| compound | symmetry | case | theory | remark | result |
|---|---|---|---|---|---|
| transition state 3 for aqueous-phase rupture of the Si–N bond by H₂O with H₂SO₄ assistance in a Si(OH)₃-N(SiH₃)₂ cluster representing silicon nitride | - | 3 further explicit waters, etchant at 1 mol/L, its parts already together, associative path; at this point: Si-N breaks | ωB97M-V/SMD//B3LYP-D4 | - | bond order (Wiberg) of the Si–N linkage to the departing fragment 0.22; partial charge on the central Si from IAO population analysis 1.89 e; IAO charge on the leaving N -1.13 e |
| cubic yttrium(III) oxide | - | V_O, charge +2, atom: O with 4 Y at 2.17 to 2.50 Å, 2.9 Å from the defect | r2SCAN ΔSCF | such values missed their lab check | O 1s core-level binding energy shift from the defect-free crystal 0.74 eV; initial-state contribution to the O 1s core-level shift relative to the perfect crystal 0.85 eV; final-state contribution to the O 1s core-level shift relative to the perfect crystal -0.11 eV |
| diamond cubic Si | Fd-3m | C on Si's site next to a vacancy of Si, net spin 1 μB at charge -1 and 0 μB at charge -2 | DFT (r2SCAN) | the spin is unsure; one charge would lose its carrier to a band | total mass-weighted distortion ΔQ (-1/-2) 4.00 amu^½ Å; ΔR_max between charge states -1 and -2 0.40 Å |
| TiCl₄ adsorbed on fluorinated rutile TiO₂(110) with 5.2 terminal and 5.2 bridging F per nm² | - | intact molecule, surface coverage 0.87 nm^-2 | RPA@PBEsol//r2SCAN+rVV10 | not checked against measurements; depends on the slab's thickness; the surface is metastable, as it has a lower form | adsorption energy E_ads (negative = exothermic) -0.29 eV |
| surface reaction Al(N(CH₃)₂)[MeC(NMe)2]* → Al(N(CH₃)₂)* + MeC(NMe)2* on CoAl(110) terminated by Al and Co | - | Me-amd: N,N'-dimethylacetamidinate | RPBE//rev-vdW-DF2 | this method puts whole depositions too far uphill | reaction energy with each species adsorbed separately 0.26 eV |
| Os | P63/mmc | H migration by the interstitial mechanism, no tunneling, in the slowest direction, within the (001) plane | PBEsol + harmonic transition-state theory on rescaled r2SCAN geometries and vibrations | the same calculation in r2SCAN missed its lab check on activation energies | base-10 logarithm of the diffusivity D (m²/s) at 100 °C -17.9; base-10 logarithm of the diffusivity D (m²/s) at 400 °C -12.6; base-10 logarithm of the diffusivity D (m²/s) at 800 °C -10.2; effective activation energy of diffusivity, −kB d(ln D)/d(1/T), at 400 °C 0.87 eV; common logarithm of the diffusion frequency factor D₀ in m²/s at 400 °C -6.1 |
| pair of neutral C and Zr atoms in vacuum | - | head-on impact, CM-frame energies, lowest electronic state obtained | scalar-relativistic r2SCAN | not checked against measurements | closest-approach distance at 1000 eV 0.3971 Å; closest-approach distance at 3000 eV 0.2515 Å |
| a-SiO₂ with an OH site density of 4.1 sites/nm² | - | reaction O-H* + PCl3 → O-PCl2* + HCl, in-plane cell area 1.45 nm², pressure of the gas 10 Pa | transition-state theory on ωB97M-V//r2SCAN+rVV10 | r2SCAN+rVV10 missed its lab check on sticking probabilities; one patch of a glass that a learned potential made; the slab has a lower form | log10 of the site-normalised net rate (s⁻¹) at 150 °C, parallel reactions not considered -11.7; log10 of the site-normalised net rate (s⁻¹) at 250 °C, parallel reactions not considered -9.4; log10 of the site-normalised net rate (s⁻¹) at 350 °C, parallel reactions not considered -7.8; log10 of the site-normalised net rate (s⁻¹) at 450 °C, parallel reactions not considered -6.6 |
| gas-phase reaction e + HSO₂ → S(O)H + O⁺ + 2e | - | - | CCSD(T)//ωB97X-D3(BJ) | not checked against measurements | 0 K thermochemical limit for the reaction 17.25 eV |
| single S-for-Mo substitution in the uppermost atomic plane of Mo(110) | - | S displaced from the lattice site after relaxation | rev-vdW-DF2 | - | Δz of S from the topmost clean-surface atoms (positive outward) 0.59 Å; S offset from the lattice site 1.12 Å; S–Mo nearest-neighbour distance 2.46 Å; Bader net atomic charge Q(S) -0.90 e; maximum atomic displacement d_max in the host 0.19 Å |
| amorphous InGaZnO4 (cooled at 270 K/ps) | - | In atom (bonded to 5 O; to 6 O without the defect; 2.50 Å from the defect) at an O vacancy (charge +2; the missing O was bonded to 3 In; nearest metals In at 2.3 Å, In at 2.5 Å, In at 2.7 Å, In at 3.2 Å and Ga at 3.5 Å) | DFT (r2SCAN) | not checked against measurements; a learned potential made the glass; without the cell's charged background, about 0.2 eV higher per unit of positive charge; with the core hole its sign may differ | initial-state contribution to the In 1s binding energy shift from the average over In atoms in the defect-free film 0.17 eV; initial-state chemical shift of the In 1s XPS binding energy from the same atom's defect-free value 0.20 eV |
| monoclinic HfO2 | P21/c | La on Hf's site next to a vacancy of O, charge 0, spin 1/2, on the O site with 3 Hf at a mean 2.08 Å, about C1 symmetry, nucleus: Hf with 7 O at 2.03 to 2.26 Å, 3.52 Å from the atom with the most spin | PBEsol on HSE06 geometries | hardly checked against measurements for such a metal; the orbital term is left out, and may be large; the isotropic part lacks core polarization | isotropic hyperfine coupling constant of ¹⁷⁷Hf 16.7 MHz; ¹⁷⁷Hf anisotropic hyperfine parameter b (A∥ = a + 2b) 0.70 MHz |
| Σ13 (431)[-111] symmetric tilt grain boundary in fluorite NiSi2 | - | - | LAK + Landauer transport | the same calculation in r2SCAN missed its lab check on pure metals' clean boundaries | areal resistance 4.24 fΩ m²; R̄ 69.2 %; Landauer conductance divided by cross-sectional area 0.1632 ×10¹⁵ S/m² |
| AlN with 33.3% cation-site Gd doping in the layered-hexagonal (h-BN-type) phase, layers held planar | - | epitaxially strained to the (0001) plane of the wurtzite phase at 0% biaxial strain, single Al₃₂Gd₁₆N₄₈ SQS | HSE06 on r2SCAN+rVV10 geometries | not checked against measurements | energy relative to the wurtzite film 369.9 meV per formula unit |
| cyclo-C(CC)CCHCCHCH adsorption structure on Ru(101̄1) | - | - | RPBE//rev-vdW-DF2 | the same calculation in rev-vdW-DF2 missed its lab check | formation energy relative to CH₄(g) and H₂(g) 10.94 eV |
| model Ru native oxide: disordered RuO₂ overlayer on Ru(0001), 3.8 OH per nm² | - | reaction O-H* + WF6 → O-WF5* + HF, in-plane cell area 1.57 nm², pressure of the gas 10 Pa | transition-state theory on rev-vdW-DF2//r2SCAN+rVV10 | this method missed its lab check on sticking probabilities; a lower path may exist; its electronic state is in doubt; one patch of a glass that a learned potential made; with estimated vibrations | base-10 logarithm of the reactive sticking coefficient, 250 °C -4.7 |
| GSF configuration at 50% of the 1/6[112̄] slip vector on (111) in a chemically disordered fcc Cu₀.₇₅Pd₀.₂₅ alloy | - | no solute redistribution | DFT (r2SCAN) | rough | normal expansion of the fault 0.05 Å |
| corundum (aluminium oxide) | - | Fe_Al, charge +2, spin 3/2, about C3 symmetry, nucleus: Al with 6 O at 1.82 to 2.03 Å, 2.68 Å from the atom with the most spin | hybrid DFT (HSE06) | the isotropic part lacks core polarization | principal ²⁷Al hyperfine coupling of smallest magnitude 0.65 MHz; aluminum-27 A-tensor principal value ranked second by magnitude 0.65 MHz; largest-magnitude principal component of A(²⁷Al) 3.96 MHz |
| amorphous Ga2O3 | - | Ga atom (neighbours O at 1.78, 1.80, 1.84 and 1.88 Å; nearest metal Ga at 3.01 Å; 2.28 Å from the defect) at an O vacancy (charge +1; the missing O was bonded to 3 Ga; nearest metals Ga at 1.5 Å, Ga at 1.8 Å, Ga at 2.3 Å, Ga at 3.2 Å and Ga at 3.3 Å) | HSE06 on r2SCAN geometries | a learned potential made the glass; this form is never the stable one in HSE06 | atomic s spin population ρs in the PAW sphere -0.002 electrons; α minus β p-electron population in the atom's PAW sphere -0.003 electrons; nd↑ − nd↓ in the atom's PAW sphere 0.000 electrons |
| solid Ga(PMe3)Cl3 | - | molecular solid, P21/m, 2 f.u. per primitive cell, assumed isostructural with the aluminum analogue | r2SCAN-D4//rev-vdW-DF2 | the same calculation in rev-vdW-DF2 missed its lab check on differences between like compounds; melting and decomposition are ignored; this method overstates metal-organics' vapor pressures, on average over tenfold | log10 vapour pressure (Pa) at 25 °C -3.6; log10 vapour pressure (Pa) at 125 °C 1.3; log10 vapour pressure (Pa) at 175 °C 2.9; log10 vapour pressure (Pa) at 225 °C 4.1; temperature giving 1 Torr saturation vapor pressure over the solid 423 K |
| polar orthorhombic (Pca2_1) Hf₀.₅Zr₀.₅O₂, La on 3.12% of cation sites, Ga on 3.12% of cation sites, compensating O vacancies on 1.56% of O sites | - | no applied stress, one quasirandom Hf₁₅Zr₁₅LaGaO₆₃ supercell, single-domain homogeneous reversal by way of the T phase (P4_2/nmc) | DFT-LDA | the same calculation in r2SCAN+rVV10 missed its lab check; the tetragonal structure is distorted; real films switch at far lower fields | theoretical intrinsic coercivity from the steepest slope of the polarization-reversal path, forward 20.4 MV/cm; intrinsic switching field from the maximum slope of the energy path, backward 11.3 MV/cm |
| non-polar orthorhombic (Pbcn) HfO2 with Sn on 3.12% of the cation sites and uncompensated vacancies on 1.56% of the O sites | - | stress-free, one quasi-random Hf31SnO63 cell | r2SCAN+rVV10 | - | volume/cation 36.35 Å^3 |
| gas-phase dissociative ionization e⁻ + Mo(C2Me2)(CO)4 → Mo(C2Me2)(CO)3⁺ + CO + 2 e⁻ | - | C2Me2: 2-butyne | r2SCAN-D4//ωB97X-D3(BJ) | not checked against measurements | 0 K thermochemical limit for the reaction 9.00 eV |
| c-indium sesquioxide | - | Cu_In, charge-state-specific ground-state geometry | hybrid DFT (HSE06) | not checked against measurements | relaxation volume of the defect with charge -1, electron chemical potential at the VBM -2.8 Å^3; Ω_rel for q = -1 with EF at the conduction-band minimum -8.7 Å^3 |
| bare Ir(111) surface | - | C atom (bonded to H and 2 O) of intact adsorbed HCOOH, areal coverage of 0.98 per square nanometer | RPBE ΔSCF on r2SCAN+rVV10 geometries | - | C 1s XPS peak position on a Fermi-referenced binding-energy scale calibrated with one measured line 287.31 eV |
| Si₀.₅Ge₀.₅(100)-(2×1) with one H per dimer atom, after substituting Br for 0.8 H per nm² | - | surface unit cell of 1.23 nm² | r2SCAN+rVV10 | from a provisional projection; one random arrangement of the alloy | average ICOHP of intact back bonds to Ge and Si before modification, for surface Si that bonds to 1 added Br -5.32 eV; post-modification mean ICOHP of intact back-bonds to Ge and Si at surface Si sites with 1 added Br -5.31 eV |
| gaseous Ru(C2H4)(CO)4 | - | name: tetracarbonyl(ethylene)ruthenium | binary-encounter-Bethe (BEB) theory on Hartree-Fock orbitals with an ωB97M-V threshold | not checked against measurements; Hartree-Fock's electronic state may differ from DFT's | electron-impact total ionization cross section (TICS) at 70 eV 19.4 Å²; electron-impact total ionization cross section (TICS) at 100 eV 19.7 Å²; electron-impact total ionization cross section (TICS) at 200 eV 16.6 Å²; electron-impact total ionization cross section (TICS) at 500 eV 10.3 Å²; electron-impact total ionization cross section (TICS) at 1000 eV 6.35 Å² |
| SrF₂ surface with (111) orientation | - | reaction Sr* + F* + CH3OH(g) → Sr(OCH3)* + HF(g) at a top Sr atom (originally bonded to 7 F), surface unit cell of 1.29 nm² | r2SCAN+rVV10 | not checked against measurements | ligand uptake energy (negative = exothermic) 0.89 eV |
| removal of NCO from gaseous PCl₂(NCO) to leave PCl₂ | - | - | CCSD(T)//ωB97X-D3(BJ) | not checked against measurements | BDE(0 K) 3.57 eV |
| aqueous conversion of [VO(OH)3] (tetrahedral, singlet) to [VO(OH)3(H2O)] (trigonal bipyramidal, singlet) | - | liquid water as the balancing species | PBE0-D3(BJ)/SMD//B3LYP-D4 with no outer waters | not checked against measurements | standard-state Gibbs free energy change (25 °C) 20.6 kJ mol⁻¹ |
| Ta vacancy (V_Ta) in amorphous Ta₄N | - | sample mean, one value per site | DFT (r2SCAN) | not checked against measurements; a learned potential made the glass; sites were chosen for an easy hop of the host's atom | defect formation energy with the Ta chemical potential taken from bulk Ta 3.10 eV |
| the reaction CH3CH2CH3* → CH3CH2CH2* + H* on Sc/Si-terminated ScSi(010) (axes c < a < b) | - | - | RPBE//rev-vdW-DF2 | the program warned about an electronic state; the reactant is unbound in this method, so this means little | energy barrier for the surface reaction from the adsorbed initial state 1.37 eV |